compound & space group & system & functional & result \\
\hline
xenotime-type ScAsO4 & - & - & r2SCAN & atomic volume 11.6 A^3/atom \\
Mn2ZnC & R-3m, no. 166 & Ge-on-C substitution (GeC), sublattice concentration 1/7 & PBEsol+DMFT & long-time d-shell moment in the paramagnet (maximum over sites) 2.233 Bohr magnetons; maximum short-time (τ = 0) d-shell moment 2.750 Bohr magnetons \\
BaAl4Se7 & Pc, no. 7 & neutral Al-site vacancy (VAl) (site 1 of 4), 24 atoms/cell & vdW-DF-C09 & theoretical widest gap in the density of states around EF 1.210 eV; theoretical E_LUMO − E_HOMO 0.178 eV \\
CdZnS2 & Pna21 & - & HSE06 & formation enthalpy -0.88 eV atom⁻¹ \\